At the HSE06 on r2SCAN geometries level, a Zn atom (bonded to 4 O; 3.56 Å from the defect) at an O vacancy (charge +2; the missing O was bonded to 1 Ga and 3 Zn; nearest metals Ga at 1.8 Å, Zn at 2.2 Å, Zn at 2.3 Å, Zn at 2.3 Å and Zn at 3.1 Å) in a-Ga-Zn-O (cation ratio Ga:Zn = 1:2) (remark: such values missed their lab check; a learned potential made the glass) shows a C_Q(⁶⁷Zn) of 39.0 MHz. According to LAK on r2SCAN geometries, a Zn atom (bonded to 3 O; to 4 O without the defect; 1.53 Å from the defect) at an O vacancy (charge 0; the missing O was bonded to 1 Ga and 2 Zn; nearest metals Ga at 1.5 Å, Zn at 1.5 Å, Zn at 2.2 Å, Zn at 3.2 Å and Zn at 3.6 Å) in amorphous Ga-Zn oxide (Ga:Zn = 1:5) (remark: such values missed their lab check; a learned potential made the glass) has a C_Q(⁶⁷Zn) of -13.6 MHz. At the LAK on r2SCAN geometries level, a Zn atom (bonded to 4 O; 3.69 Å from the defect) at interstitial H (charge -1; as H on metal; nearest metals Zn at 1.7 Å, Zn at 1.7 Å, Zn at 2.9 Å, Zn at 3.1 Å and Zn at 3.2 Å) in a-In-Zn-O (cation ratio In:Zn = 1:5) (remark: such values missed their lab check; a learned potential made the glass; usually not the lowest form at this charge; the sign means little, as η is near 1) shows a C_Q(⁶⁷Zn) of 16.3 MHz. According to HSE06 on r2SCAN geometries, a Zn atom (bonded to 3 O; 3.41 Å from the defect) at an O vacancy (charge +2; the missing O was bonded to 1 In and 3 Zn; nearest metals Zn at 2.0 Å, Zn at 2.0 Å, In at 2.4 Å, Zn at 2.5 Å and Zn at 2.9 Å) in a-In–Ga–Zn–O with cation ratio In:Ga:Zn = 1:3:6 (remark: such values missed their lab check; a learned potential made the glass) has a C_Q(⁶⁷Zn) of 56.8 MHz. At the r2SCAN meta-GGA level, a Zn atom (neighbours O at 1.89, 1.92, 1.99 and 2.03 Å; nearest metal Zn at 2.68 Å; 2.38 Å from the defect) at interstitial H (charge +1; as a hydroxyl; nearest metals Zn at 2.4 Å, Zn at 2.4 Å, Zn at 2.5 Å, Zn at 2.6 Å and In at 2.6 Å) in a-In-Zn-O (cation ratio In:Zn = 1:2) (remark: such values missed their lab check; a learned potential made the glass) shows a C_Q(⁶⁷Zn) of -21.7 MHz and a quadrupolar asymmetry parameter η_Q of 0.78.